{"formula": "reaction Mo(PhEt)2* + O* → Mo(cyclo[C(CHCH3)CHCHCHCHCH])(PhEt)* + OH* on Mo(321)", "case": "PhEt: ethylbenzene", "xc": "harmonic transition-state theory on optB88-vdW//rev-vdW-DF2", "remark": "the same calculation in rev-vdW-DF2 missed its lab check on barriers; close to its periodic image, so may depend on the cell's size; the barrier may be too low, as DFT didn't follow the whole path", "log10 of the backward rate constant in s⁻¹ (300 °C, per site at unit coverages)": 2.7}